First-principles data

Crystal; Symmetry; Case; Functional; Result
Fe-Al compound Fe₃Al₂; Pmmm; (101) face, slab: large; RPBE; "adsorption energy of N by RPBE -0.81 eV; adsorption energy of O by RPBE -0.47 eV; adsorption energy of N less that of O by RPBE -0.34 eV"
Ga₇SiCN₇; R3m; -; r2SCAN; bulk modulus 194 GPa